NbVCo10 in C2/m, No. 12 / MACE-MPA-0 (machine-learned potential) / transverse speed of sound in a polycrystal 3.385 km/s / elastic Debye temperature 497.8 K
ordered RhAsSe0.5S0.5 in P2_1, No. 4 / PET-OMAD-S+D3(BJ) (machine-learned potential) / transverse speed of sound in a polycrystal 3.253 km/s / elastic Debye temperature 426.5 K
MgSnPbTe3 in Imm2 / r²SCAN / formation energy -0.56 eV/atom
PbCd3SeS3 in Cm, No. 8 / PBEsol (remark: doubtful) / hole mass (harmonic mean over directions) 0.944 m_e
Cs3Ag3P2 in R-3m, No. 166 / BLYP (remark: doubtful: it relaxed to a cell whose proportions differ from the given one's by over 8%) / computed band gap 1.40 eV
BiSb5WO12 in P1 / PBEsol (remark: doubtful) / electron effective mass 0.82 m_e
ZnSiO3 in Amm2, No. 38 / GW (G₀W₀@r²SCAN) / computed smallest direct gap 5.823 eV
Pb3Sn2Se4Te in R3m, +6.75% shear strain between [0001] and [1-100] / HISS / computed smallest direct gap 0.546 eV
ordered Cd0.6Zn0.2Hg0.2Se0.8Te0.2 in Cm, No. 8 / vdW-DF3-opt1 (remark: doubtful: it includes the strain energy of another functional's geometry) / energy of mixing from Cd3Hg2Se4Te and Cd3Zn2Se4Te in the Cm structure 4.322 meV/atom
KGaSi in P6_3/mmc, No. 194 / LDA / volume 25.5 Å³/atom
AlNbO4 in P2/c, No. 13 / PBEsol / volume 10.0 Å³/atom
RbKTe5 in Cm, No. 8 / r²SCAN / volume 39.2 Å³/atom